Simulation summary

Q: What does transition-state theory on r2SCAN+rVV10 give for tetrakis(dimethylamido)hafnium adsorbed on a full inhibitor layer of butanoic acid (bound by nPrCOOH + OH* → C4H7O2* + H2O; 5.0 per nm²), less one molecule per cell, on amorphous HfO2 with 6.7×10¹⁴ OH/cm² (supercell area of 1.19 nm²) (remark: not checked against measurements; one patch of a glass that a learned potential made; with estimated vibrations)?
A: The Arrhenius activation energy of molecular desorption (250 °C) is 0.75 eV, the log10 of the prefactor of molecular desorption in s⁻¹ (250 °C) is 19.1, the log10 of the rate constant of molecular desorption in s⁻¹ (150 °C) is 10.2, the log10 of the rate constant of molecular desorption in s⁻¹ (250 °C) is 11.9 and the log10 of the rate constant of molecular desorption in s⁻¹ (350 °C) is 13.0.

Task: estimate the transition-state theory on optB88-vdW//r2SCAN+rVV10 result for the reaction Ru(tmm)(CO)3 → Ru(tmm)(CO)2* + CO* (Ru(tmm)(CO)3 = tricarbonyl(trimethylenemethane)ruthenium) at a full inhibitor layer of 1,3-dimethylimidazol-2-ylidene (bound by IMe → C5H7N2* + ½ H2; 3.4 per nm²) on clean TiN (100) facet (lateral cell area 1.78 nm², under 10 Pa of gas) (remark: not checked against measurements; a product has no bond to the surface, and might desorb; an unconfirmed saddle; its electronic state is in doubt; the product can fall back, so it assumes a further step that takes 1 s; with estimated vibrations).
Answer: log10 of the net rate per site in s⁻¹, ignoring competing reactions (150 °C) -9.4, log10 of the net rate per site in s⁻¹, ignoring competing reactions (250 °C) -10.2 and log10 of the net rate per site in s⁻¹, ignoring competing reactions (350 °C) -10.7

Task: estimate the r2SCAN+rVV10 result for the reaction C4H11O2Si* + H2O → C4H12O3Si + H* at a full inhibitor layer of butyltrihydroxysilane (bound by Si(nBu)(OH)3 + H* → SiC4H11O2* + H2O; 2.8 per nm²) on amorphous SiO2 with 4.1×10¹⁴ OH/cm² (supercell area of 1.45 nm²) (remark: one patch of a glass that a learned potential made; the slab has a lower form).
Answer: Si-O distance at the transition state (a bond that the reaction forms) 1.80 Å, H-O distance at the transition state (a bond that the reaction forms) 1.53 Å, O-H distance at the transition state (a bond that the reaction breaks) 1.02 Å, Si-O distance at the transition state (a bond that the reaction breaks) 2.15 Å, lower bound on the transition state's imaginary frequency 183 cm-1 and zero-point correction to the transition-state energy (relative to the separated reactants) 0.08 eV

Task: estimate the transition-state theory on rev-vdW-DF2//r2SCAN+rVV10 result for the reaction Hf(NMe2)4 → C8H23HfN4* + H* (by C-H scission; Hf(NMe2)4 = tetrakis(dimethylamido)hafnium) at a full inhibitor layer of aniline (bound by aniline → C6H6N* + ½ H2; 2.7 per nm²), less one molecule per cell, on bare W(110) (1.48 nm² cell, gas at 10 Pa) (remark: not checked against measurements; with estimated vibrations).
Answer: log10 of the rate constant of the reaction from the adsorbed state in s⁻¹ (250 °C) 3.5